ordered Hf0.5Zr0.5O2 in #7, Sc substitutional on Hf, spin state with total moment 1 μB for defect charge 0 and 0 μB for defect charge -1 by r2SCAN (remark: the same atoms are lower as another defect; such values missed their lab check) → energy of the effective phonon mode at charge 0, 1D configuration coordinate for the 0/-1 transition 26 meV, E(q = -1, Req of q = 0) − E(q = -1, Req of q = -1) 0.94 eV, Huang–Rhys factor in charge state -1, starting from the geometry of charge state 0 22, energy of the effective phonon mode at charge -1, 1D configuration coordinate for the 0/-1 transition 36 meV, emission FWHM at 0 K for electron capture in charge state 0 0.54 eV
(0001) surface of β-Si3N4 bearing 6.0 NH2 and 6.0 NH per square nanometer, band of the antisymmetric C-H stretch of CH3 bonded to C (4 modes per cell) at the reacting site before the step N-Hf(NH2)(NEtMe)2* + NH3 → N-Hf(NH2)2(NEtMe)* + HNEtMe (earlier: Hf(NEtMe)4 binds at N-H and loses NEtMe as HNEtMe, then NH3 replaces the grafted group's NEtMe with NH2, releasing HNEtMe), 1.5 nm² surface cell by PBEsol (remark: such values missed their lab check in r2SCAN+rVV10) → harmonic freq. (intensity-weighted avg.) 3014 cm-1
amorphous In-Ga-Zn oxide (In:Ga:Zn = 1:2:1), Ga atom (with a share of the trapped electrons; neighbours O at 1.85, 1.90 and 1.93 Å; nearest metal Ga at 2.48 Å; 1.8 Å from the defect) at an O vacancy (charge 0; the missing O was bonded to 1 In and 2 Ga; nearest metals Ga at 1.5 Å, Ga at 1.8 Å, In at 2.9 Å, In at 2.9 Å and Zn at 3.2 Å) by LAK on r2SCAN geometries (remark: such values missed their lab check; a learned potential made the glass) → nuclear quadrupole coupling constant C_Q of ⁷¹Ga -16.7 MHz, ηQ 0.76
Ge diffusion along the coincidence interface of Ir(111) with Ti-terminated TiN(111), matched at 16:13 surface cells, rotated by 13.9°, TiN strained by 0.8% and 0.8% by RPBE (remark: the same calculation in r2SCAN missed its lab check; an idealized interface; metastable, as the host can rebuild around the defect) → Q = E_f + Em along [-101] (E_f = 0 if no defect must form) 3.17 eV, Q = E_f + Em along [1-21] (E_f = 0 if no defect must form) 3.17 eV, minimum activation energy over directions, referenced to bulk diffusion -0.14 eV, minimum Qgb plus segregation energy, relative to lattice diffusion -0.38 eV
ruthenium in #194, Ca diffusion by exchange with a vacancy, replacing ruthenium, with a ruthenium-site vacancy as its partner by RPBE on r2SCAN geometries (remark: not checked against measurements) → 3D migration barrier 2.13 eV, impurity–vacancy binding energy (positive if attractive) 0.84 eV
interfacial O vacancy in the SiO2/Si(001) model 3, 0.9 Å into the Si from interface 1, total charge 0, reaction: Si-Si + H2O → Si-OH + H-Si by HISS + transition-state theory with a kT/h prefactor (remark: one path at one site in one model; the bonds that change differ from those named; not checked against measurements) → log10 of the backward rate constant in s⁻¹, including ZPE correction, at 125 °C -8.0, log10 of the backward rate constant in s⁻¹, including ZPE correction, at 400 °C 0.7
GaN(10-10) surface with one terminal Ga-F bond per top-layer Ga and one terminal N-H bond per top-layer N, etch step *Ga + *NH + HF(g) + NH3(g) → *Ga-F + *NH-H + NH3(g) (HF splitting its H-F bond over Ga and NH, with NH3 as the proton's relay), cell area 0.99 nm² by HSE06-D3(BJ)//r2SCAN+rVV10 → calculated initial thin-slab band gap including surface states 3.86 eV, highest occupied level of the slab relative to the vacuum level before reaction -8.71 eV, pre-reaction lowest unoccupied energy level of the slab with respect to vacuum -4.86 eV
a-In-Zn-O (cation ratio In:Zn = 5:1), In atom (bonded to 5 O; to 6 O without the defect; 2.45 Å from the defect) at an O vacancy (charge +2; the missing O was bonded to 2 In and 1 Zn; nearest metals Zn at 2.3 Å, In at 2.3 Å, In at 2.5 Å, Zn at 3.0 Å and Zn at 3.1 Å) by HSE06 on r2SCAN geometries (remark: such values missed their lab check, which had only other elements; a learned potential made the glass; the sign means little, as η is near 1) → quadrupole coupling constant C_Q of ¹¹⁵In -270 MHz
amorphous InGaZnO4, O atom (bonded to 1 In and 2 Zn; to 1 In and 3 Zn without the defect; 2.93 Å from the defect) at an O vacancy with one H 2.2 Å away (charge -1; as H on metal; the missing O was bonded to 1 Ga and 2 Zn; the metals nearest to the vacant site are Zn at 1.6 Å, Ga at 1.7 Å, Zn at 1.7 Å, Zn at 2.7 Å and Zn at 3.3 Å) by r2SCAN (remark: such values missed their lab check; a learned potential made the glass; it may ionize in a larger cell; metals trap two of the electrons, and in HSE06 such forms are almost never as stable as charge +1) → ¹⁷O C_Q 5.30 MHz, ηQ 0.64
TaSi2 in P6222, Pd on Ta's site, rich limits set by the pure elements or spontaneous vacancies, ignoring other compounds by optB86b-vdW on r2SCAN geometries (remark: not checked against measurements) → solution energy of Pd under Ta-rich conditions, relative to bulk Pd 1.84 eV, solution energy of Pd under Si-rich conditions, relative to bulk Pd 0.48 eV
a-Ga-Zn-O (cation ratio Ga:Zn = 1:1), O vacancy holding one H (charge +1) by r2SCAN (remark: not checked against measurements; a learned potential made the glass; without the cell's charged background, about 0.2 eV higher per unit of positive charge; with the core hole its sign may differ; some sites include a lasting rearrangement of the glass) → average over 24 defect sites of the mean initial-state O 1s core-level binding-energy shift of O atoms within 4 Å of the defect, relative to the same atoms without the defect 0.11 eV, initial-state O 1s BE shift (avg. over O within 4 Å of the defect vs. same atoms without it, min. of 24 sites) -0.01 eV, initial-state O 1s binding energy shift (averaged over O atoms within 4 Å of the defect, relative to the same atoms in the defect-free structure, maximum of 24 sites) 0.34 eV
a-Ga-Zn-O (cation ratio Ga:Zn = 5:1), O atom (neighbours Ga at 1.81 Å (which has 4 O), Ga at 1.93 Å (5 O), Zn at 1.97 Å (4 O); 2.85 Å from the defect) at an O vacancy (charge +2; the missing O was bonded to 2 Ga and 1 Zn; nearest metals Ga at 1.6 Å, Ga at 2.4 Å, Zn at 2.8 Å, Ga at 3.4 Å and Ga at 3.6 Å) by HSE06 on r2SCAN geometries (remark: such values missed their lab check; a learned potential made the glass) → ¹⁷O C_Q 6.61 MHz, ηQ 0.09
initially bare Nb(110), after adsorbing 19.6 F per nm², reaction F(g) → F(surface), 0.92 nm² cell by r2SCAN+rVV10 (remark: this method missed its lab check; a rebuilt layer, which a real surface needn't reach) → average reaction energy from zero to this coverage -5.52 eV
beta-Ga2O3 in C2/m, Ca on Ga's site next to a vacancy of O, in its lowest form at each charge by HSE06 (remark: not checked against measurements) → ΔE^f (q = +1, EF = Ev, hydrostatic, ΔV/V0 = -1.5%) 152 meV, ΔE^f (q = +1, EF = Ev, hydrostatic, ΔV/V0 = +1.5%) -174 meV, E_form(ε_biax = -2%) − E_form(ε_biax = 0), (001) plane, q = +1, EF = EV 165 meV, E_form(ε_biax = +2%) − E_form(ε_biax = 0), (001) plane, q = +1, EF = EV -206 meV, ΔEf (q = +1, EF = E_VBM) at -1% strain under uniaxial stress along [100] 20 meV, ΔEf (q = +1, EF = E_VBM) at +1% strain under uniaxial stress along [100] -38 meV
gallium arsenide, interstitial W atom, spin state with total moment 2 μB for defect charge +2 and 1 μB for defect charge +1 by HISS (remark: from an extrapolated curve; such barriers missed their lab check, and real ones can be far lower) → Eb,n (classical, CC diagram, q = +2 before capture) 1.02 eV, classical barrier for hole capture at charge state +1 (configuration-coordinate diagram) 0.35 eV
monoclinic hafnium oxide in #14, S substitutional on O next to an Al substitutional on Hf, charge 0, spin 1/2, on the O site with 3 Hf at a mean 2.08 Å, about C1 symmetry, nucleus: Al with 4 O at 1.76 to 2.09 Å and 1 S at 2.25 Å, part of the defect, 2.25 Å from the atom with the most spin by r2SCAN on HSE06 geometries (remark: this charge is never the stable one; the isotropic part lacks core polarization) → a_iso(²⁷Al) -7.33 MHz, b(²⁷Al) = (A∥ − A_iso)/2 0.76 MHz
polar Pca2₁ Hf0.5Zr0.5O2 with cation-site fractions of 3.12% Ca and 6.25% Ta, stress-free cell, one SQS of composition Zr15Hf14Ta2CaO64, uniform +P to -P reversal, polar ↔ spacer layers by r2SCAN (remark: not checked against measurements; another path to the same state is lower) → polarization switching barrier 65.4 meV per formula unit
aqueous-phase [Pt(NH2OH)2(H2O)2]2+, square planar, singlet, ligand bound by 2 amine N, protonated at O on N ×2; ligand, in any protonation state: hydroxylamine by ωB97M-V/SMD//B3LYP-D4 with no outer waters → lowest Wiberg bond order from Pt to the ligand's amine N 0.50, highest Pt–amine N Wiberg bond index to the ligand 0.52, minimum Pt–water Wiberg bond order 0.30, maximum platinum–water bond order (Wiberg) 0.31
4H-silicon carbide in #186, interstitial F atom next to a Cl substitutional on C, at the k site of C, total magnetic moment 0 μ_B for q = +2 and 1 μ_B for q = +1 by r2SCAN (remark: such values missed their lab check) → E(q = +2, Req of q = +1) − E(q = +2, Req of q = +2) 0.63 eV, Huang–Rhys factor in charge state +2, starting from the geometry of charge state +1 12, energy of the effective phonon mode at charge +2, 1D configuration coordinate for the +2/+1 transition 46 meV, E(q = +1, Req of q = +2) − E(q = +1, Req of q = +1) 0.35 eV, Huang–Rhys factor in charge state +1, starting from the geometry of charge state +2 7.7, energy of the effective phonon mode at charge +1, 1D configuration coordinate for the +2/+1 transition 38 meV
Sc2O3 in non-crystalline form, one Kr atom, at one cell's bottleneck, in a ring of 4 Sc and 4 O atoms, centred 1.62 Å from the nearest atom of the undisturbed glass, closest contact Kr to O 2.41 Å by transition-state theory on r2SCAN+rVV10 (remark: not checked against measurements; a learned potential made the glass; bonds of the glass change; a lower path may be missing; uncertain by an order of magnitude or more; a real film may be far more permeable) → decadic logarithm of the gas permeability coefficient in mol·m⁻¹·s⁻¹·Pa⁻¹ for that cell at infinite dilution and 25 °C -116.9, decadic logarithm of the gas permeability coefficient in mol·m⁻¹·s⁻¹·Pa⁻¹ for that cell at infinite dilution and 200 °C -79.1, decadic logarithm of the gas permeability coefficient in mol·m⁻¹·s⁻¹·Pa⁻¹ for that cell at infinite dilution and 400 °C -59.9
the aqueous oxidation of the Si-Ge bond of SiH(OH)2-GeH3 (a cluster model of SiGe) by ClO⁻, 3 further explicit waters, etchant at 1 mol/L, multistep oxidation by ωB97M-V/SMD//B3LYP-D4 (remark: this method missed its lab check) → Gibbs energy change ΔG for forming the prereaction complex from the separated reactants at 25 °C 14.8 kJ/mol, free energy of the Si–O bond-forming transition state TS1 relative to the isolated reactants at 25 °C 30.6 kJ/mol, free energy ΔG of the reaction intermediate referenced to infinitely separated reactants (adduct, 25 °C) 22.1 kJ/mol, Gibbs energy of TS II relative to the separated reactants, Ge–O bond formation, Si–Ge bond cleavage and O–Cl bond cleavage, 25 °C 34.7 kJ/mol, free energy of the product complex with respect to the isolated reactants at 25 °C -443.5 kJ/mol
CH2CCHC(CH2)O on Al/Ru-terminated RuAl(110) by rev-vdW-DF2 → total net Bader charge summed over the adsorbate atoms -1.59 e, work function change upon adsorption at one adsorbate per 1.01 nm² -0.42 eV, maximum harmonic vibrational wavenumber of the adsorbate 3083 cm-1
hydroxylated bixbyite In2O3(111), OH_br density = 3.4 nm⁻² (br = bridging), reaction O-H* + InMe2(dmp) → O-InMe(dmp)* + CH4 (first ligand exchange; dmp = 3-dimethylaminopropyl), 1.78 nm² supercell by HSE06-D3(BJ)//r2SCAN+rVV10 (remark: not checked against measurements; a bond of the adsorbed molecule has already changed) → adsorption energy prior to reaction, negative for binding -1.59 eV
amorphous In-Zn oxide (In:Zn = 1:5), Zn atom (with a share of the trapped electrons; neighbours O at 1.90 and 2.11 Å; H at 1.60 Å; nearest metal Zn at 2.88 Å; 1.6 Å from the defect) at an O vacancy with one H 2.3 Å away (charge -1; as H on metal; the missing O was bonded to 1 In and 4 Zn; the metals nearest to the vacant site are Zn at 1.5 Å, Zn at 1.7 Å, Zn at 2.0 Å, Zn at 2.4 Å and In at 2.4 Å) by LAK on r2SCAN geometries (remark: such values missed their lab check; a learned potential made the glass; it may ionize in a larger cell; metals trap two of the electrons, and in HSE06 such forms are almost never as stable as charge +1) → C_Q(⁶⁷Zn) -39.1 MHz, ηQ 0.62
HfSi in Pnma, interstitial O next to a vacancy of Hf by LAK + defect scattering theory (remark: not checked against measurements; only the initial slope, as a whole at.% may add far less; spin-orbit coupling would change it) → orientationally averaged specific residual resistivity (dilute limit) 120 μΩ cm per at.%
a shorted capacitor of wurtzite Zn0.67Mg0.33O (0001) between Ni-ended NiAl(001) electrodes, 8 cation planes thick, ordered alloy with zigzag chains of the rarer cation, CsCl-type NiAl strained to fit the film, abrupt single-domain model by r2SCAN+rVV10 (remark: not checked against measurements; a band edge is near the Fermi level in r2SCAN+rVV10, so carriers may spill into the film) → fraction of the bulk out-of-plane polarization retained at the center of the film 101 %
α-cristobalite SiO2(101) with 4.9 single silanols per nm², reaction O-Nb(OEt)4* + H2O → O-Nb(OH)(OEt)3* + EtOH (co-reactant's ligand exchange; following O-H* + Nb(OEt)5 → O-Nb(OEt)4* + EtOH; the grafted Nb is bonded to one O and one OH of the surface), 1.63 nm² cell by r2SCAN+rVV10 → ΔZPE (adsorbed reactants → transition state) -0.09 eV, ZPE(TS) − ZPE(separated reactants) 0.02 eV, ZPE(adsorbed pre-reaction complex) − ZPE(separated reactants) 0.12 eV, zero-point vibrational energy (ZPVE) correction to the energy of reaction, from separated reactants to separated products 0.08 eV
(100) surface of Si0.5Ge0.5 with each dimer capped by OH at silicon and H at germanium, the groups alternating sides along the row, surface Ge atom (bonded to H and 2 Si, and to C of the adsorbate; 1.4 Å below the adsorbate-free surface's top heavy atom) beside reacted C2H4 (inserted into a surface Ge-Si bond), adsorbate coverage of 0.82 per nm² by r2SCAN+rVV10 (remark: one random arrangement of the alloy; other products may be lower) → bond length d(Ge-H) 1.55 Å, smallest bond length d(Ge–Si) 2.38 Å, longest Ge–Si bond length 2.41 Å, d(Ge–C_ads) 1.98 Å
zinc blende AlN with C on 4.17% of the anion sites and O on 4.17% of the anion sites, stress-free, Al48C2N44O2 cell by HSE06 on r2SCAN+rVV10 geometries (remark: this method missed its lab check) → calculated band-gap energy (counting any defect levels) 3.6 eV
indium-doped wurtzite Zn0.67Mg0.33O (8.33% of the cation sites) with 4.17% compensating cation vacancies, stress-free, single Zn26Mg16In4O48 special quasirandom structure, collective polarization reversal through the hexagonal-BN-like intermediate by r2SCAN+rVV10 → volume per cation site at the transition state 23.20 Å³, c/a (TS) 1.361, calculated band-gap energy (at the transition state) 1.8 eV
the reaction Zn(C2H5)2F* + WOF3* → WO(C2H5)F3* + Zn(C2H5)F* on W(110) by harmonic transition-state theory on RPBE//rev-vdW-DF2 (remark: an adsorbate has partly split; the path's real top is probably higher; only an estimate, as no saddle converged) → log10 of the forward rate constant in s⁻¹ at 200 °C, per site at unit coverages 0.9, log10 of the forward rate constant in s⁻¹ at 300 °C, per site at unit coverages 2.9, log10 of the forward rate constant in s⁻¹ at 400 °C, per site at unit coverages 4.3, log10 of the reverse rate constant in s⁻¹ at 300 °C, per site at unit coverages 4.9
Al2O3/GaN(0001) stack, N atom (bonded to 3 Ga at 1.84 to 1.85 Å; 2.2 Å from the defect's centre; 6.3 Å into the GaN from the interface at the N face (000-1) of GaN) at a Ga vacancy (charge -2; spin moment 1 μB; 4.2 Å into the GaN from the interface at the N face (000-1) of GaN) in a stack by HSE06 ΔSCF (remark: atoms' shifts narrowly missed their lab check; one small model of the interface; the glass has partly ordered; the mean of any spin-split line) → N 1s chemical shift relative to the same atom in the absence of the defect -2.14 eV